Calculated properties

Within DFT-HSE06, SnAg₂BaS₂Se₂ (C2) (under biaxial strain of -1% in the (001) plane) (remark: without LO-TO splitting) is found to have a highest zone-center phonon frequency of 346 cm⁻¹.